r²SCAN gives Bi2Pt3S2 (I2_13) a density of 11.56 g/cm³, an energy above competing phases of 51 meV/atom, a cohesive energy of 4.31 eV/atom and a states at Fermi level of 0.19 per eV per atom.

r²SCAN predicts that AsNaNb2O8 (P2_1/c) has a density of 4.38 g/cm³, an energy above competing phases of -10 meV/atom and a cohesive energy of 5.69 eV/atom.